Simulation summary

* SSeTi in #156, on the lattice of SnSSe: PBE+D3(BJ) elastic constant C33 7.69 GPa, elastic constant C44 8.08 GPa
* LaScBiAlO6 in R3, -3.6% uniaxial strain along [1-100]: GW (G0W0@PBE) computed smallest valence-to-conduction band gap at the same k-point 3.869 eV